Calculated properties

the tin lead silicide Sn2Pb3Si3 (Pm) (at 1.5 GPa) was studied in GGA-PBE, where its average volume per atom equals 30.7 Å³/atom. the sodium lithium tantalum sulfide NaLiTa2S6 (Cmmm) was studied in r²SCAN, where its formation energy per atom equals -1.06 eV/atom. Li2H6SeSO10 (P1) was studied in GGA-PBEsol (remark: doubtful), where its conduction-band effective mass equals 0.89 m0. Within r²SCAN, a freestanding sheet of hafnium silicon telluride (in-plane ε_xx = ε_yy = +0.5%) (remark: doubtful) is found to have a mean density of states in a window of roughly ±0.2 eV centred on E_F of 0.283 states/eV per atom.